We ran transition-state theory on optB88-vdW//r2SCAN+rVV10 (no better than guessing on published processes) on the initial uptake of tetrakis(dimethylamido)hafnium after the inhibitor butylphosphonic acid (100 Pa; a layer with a one-molecule gap in each cell wherever it stays) on adsorbate-free C54-TiSi2(001) with respect to amorphous HfO2 with 6.7 surface OH groups/nm² (10 Pa precursor partial pressure) (remark: r2SCAN+rVV10 missed its lab check on sticking probabilities; first steps on ideal surfaces, not a film's selectivity; one patch of a glass that a learned potential made; the slab has a lower form; this approach missed its lab check on selectivity; uptake on HfO2 may be too high; uptake on TiSi2(001) is rough) and found that its log10 of the uptake rate on TiSi2(001) over that on HfO2 at 150 °C is -2.5 and its log10 of the uptake rate on TiSi2(001) over that on HfO2 at 250 °C is -3.8.